Simulation summary

| compound | symmetry | case | method | remark | result | experimental value |
|---|---|---|---|---|---|---|
| Mo5W | P2/m | ε_[100] = -0.5%, uniaxial | PBE | - | density of states within about 0.2 eV of the Fermi energy 0.587 states/eV per atom | - |
| D022 Al3Hf | I4/mmm | - | PBEsol | - | density of states within about 0.2 eV of the Fermi energy 0.323 states/eV per atom; average Fermi velocity 6.413 10⁵ m/s | - |
| AgW | Pm-3m | - | WC | - | density of states within about 0.2 eV of the Fermi energy 1.219 states/eV per atom; average Fermi velocity 3.899 10⁵ m/s | - |
| AuYH2O4 | Pm | - | PBE | - | density of states within about 0.2 eV of the Fermi energy 0.337 states/eV per atom | - |
| Mn3Co2O5 | R-3m | -0.75% biaxial strain in the (11-20) plane | PBE | - | density of states within about 0.2 eV of the Fermi energy 0.901 states/eV per atom; spin polarization around the Fermi energy -21.46 %; maximum local spin moment 4.191 μ_B; E_strain -0.159 meV atom⁻¹; average of the two in-plane principal stresses (tension taken as positive) -0.179 GPa | - |
| Cr2TaNbN2 | P4mm | fixed NbWCr2N2 cell | RPBE | doubtful: the average over energy may be far from the value at the Fermi level itself, and can even change the other way | density of states within about 0.2 eV of the Fermi energy 0.354 states/eV per atom | - |
| AlCuAgPt | Pmmm | - | PBEsol | - | density of states within about 0.2 eV of the Fermi energy 0.376 states/eV per atom; average Fermi velocity 7.019 10⁵ m/s | - |
| GeScInSe4 | I-4m2 | biaxial ε_∥ = +2%, (001) plane | PBEsol | - | density of states within about 0.2 eV of the Fermi energy 0.216 states/eV per atom; E_strain 8.021 meV atom⁻¹; average of the two in-plane principal stresses (tension taken as positive) 2.686 GPa | - |
| In3Na | Pm-3m | - | PBEsol | doubtful | density of states within about 0.2 eV of the Fermi energy 0.499 states/eV per atom; average Fermi velocity 10.06 10⁵ m/s | - |
| Sr4La | R-3m | - | PBEsol | - | density of states within about 0.2 eV of the Fermi energy 1.463 states/eV per atom | - |
| cubic perovskite CoSrO3 | Pm-3m | - | SCAN | - | density of states within about 0.2 eV of the Fermi energy 0.618 states/eV per atom; spin polarization around the Fermi energy -67.86 %; maximum local spin moment 2.228 μ_B | ordered moment = 2.1 μB (cubic perovskite, polycrystal, for Co, electrochemical synthesis) |
| TiZrMoN3 | P3m1 | - | PW91 | - | density of states within about 0.2 eV of the Fermi energy 0.494 states/eV per atom | - |
| CaF2-type CoSi2 | - | pressurized to 1.5 GPa | PBE | - | density of states within about 0.2 eV of the Fermi energy 0.350 states/eV per atom; average Fermi velocity 7.369 10⁵ m/s | - |
| PbSiAs2 | R3m | - | PBEsol | - | density of states within about 0.2 eV of the Fermi energy 0.453 states/eV per atom | - |
| InBP2 | C2/m | - | SCAN | - | density of states within about 0.2 eV of the Fermi energy 0.230 states/eV per atom | - |
| CuSe | P42/mmc | - | r2SCAN | - | density of states within about 0.2 eV of the Fermi energy 0.361 states/eV per atom; average Fermi velocity 7.198 10⁵ m/s | - |
| CuMgO2 | R-3m | - | PBEsol | - | density of states within about 0.2 eV of the Fermi energy 1.386 states/eV per atom; average Fermi velocity 1.293 10⁵ m/s; maximum local spin moment 0.000 μ_B | - |
| BiWI | P-6m2 | - | rev-vdW-DF2 | - | density of states within about 0.2 eV of the Fermi energy 0.975 states/eV per atom | - |
| rocksalt TiN | Fm-3m | - | r2SCAN+rVV10 | - | density of states within about 0.2 eV of the Fermi energy 0.406 states/eV per atom; average Fermi velocity 7.328 10⁵ m/s | - |
| Pd4Bi3Sb | P-6m2 | - | PBEsol | - | density of states within about 0.2 eV of the Fermi energy 0.497 states/eV per atom | - |
| NbBiLi2Se6 | P4/m | - | r2SCAN | - | density of states within about 0.2 eV of the Fermi energy 0.286 states/eV per atom | - |
| Pd2GeBi | Cm | ε_[100] = +0.5%, uniaxial | PBE | - | density of states within about 0.2 eV of the Fermi energy 0.354 states/eV per atom; E_strain 0.072 meV atom⁻¹; longitudinal stress in uniaxial tension (+) or compression (−) 0.286 GPa | - |
| ReWS4 | P-6m2 | - | PBE | - | density of states within about 0.2 eV of the Fermi energy 0.628 states/eV per atom; maximum local spin moment 0.000 μ_B | - |
| NaCl-type ZrP | - | pressurized to 5 GPa | LAK | - | density of states within about 0.2 eV of the Fermi energy 0.436 states/eV per atom; average Fermi velocity 8.403 10⁵ m/s | - |